First-principles data

r2SCAN+rVV10 gives tetragonal BiNi₅S₄ [P4/mmm] a magnetization M of 0.00 μB per atom.

r²SCAN gives monoclinic NaGa₂HfSiN₅ [Pm] a magnetization M of 0.00 μB per atom.